Computed values

Within r2SCAN, a single O2 molecule in an interstitial position in amorphous InGaZnO4 cooled from the melt at 3 K/ps (charge -1, as a superoxide ion, with O bonded to In at 2.25 Å, In at 2.38 Å, and O bonded to Zn at 2.48 Å, In at 2.50 Å) (remark: a learned potential made the glass) is found to have an interatomic distance in the O–O bond of 1.316 Å, a largest harmonic vibrational wavenumber with only the defect atoms free to move of 1176 cm^-1 and an average Bader charge of those O atoms of -0.39 e.